Simulation summary

Formula	Space group	System	Theory	Remark	Result
NaLiSiH6	F-43m, no. 216	-	DFT-PBE	-	mean atomic volume 10 A^3/atom
AuScSSe	P3m1	sheet, 3 layers	DFT (LDA)	-	computed band-gap energy 0.0 eV
(11-20) GaAlNP surface	R3m, no. 160	slab thickness = 3.5 Å	DFT-PBE	-	surface energy 0.4 J/m^2
CrBr2	C2/m, no. 12	-	PBE+D3(BJ)	not the ground state	mean atomic volume 26 A^3/atom
ScInAl2N4	Pm, no. 6	-	DFT-r2SCAN	doubtful	mh* (harmonic average over directions) 3.780 m₀
(11-20) LaCu2 surface	P6/mmm, no. 191	slab thickness = 4.3 Å	PBE+D4	doubtful: it includes the strain energy of another functional's geometry	surface energy 1.5 J/m^2
Zn2InGa3O8	Cm	-	PBEsol+D3(BJ)	doubtful: it includes the strain energy of another functional's geometry	E_form -1.7 eV per atom
AuScO2	R-3m, no. 166	substitutional Pb impurity at the Sc site (Pb_Sc), 1 out of 7	DFT-PBEsol	doubtful	M_tot per cell 0.998 Bohr magnetons
Sb4Se3Te3	Pm, no. 6	substitutional Cl impurity at the Se site (Cl_Se) (site 1 of 3), doped with 8.33% chlorine	PBE+D3(BJ)	-	unit cell dimension a 7.227 Å; cell parameter along the b axis 4.175 Å; c-axis length 9.980 Å; average distance from the dopant site to its 3 nearest neighbors 2.945 Å; relative change in volume per atom 1.220 %
In3Sn	Cm	(010) surface, 8.3 Å film	DFT-PBE	-	DOS within ~0.2 eV of EF 0.266 states/eV per atom
W3S4Se2	Cm, no. 8	atomically thin sheet, 1-layer	DFT (LDA)	doubtful: it includes the strain energy of another functional's geometry	E_form -0.8 eV per atom
CoSn2	-	(101) surface slab, ca. 8 Å thick	PW91	-	DOS within ~0.2 eV of EF 0.685 states/eV per atom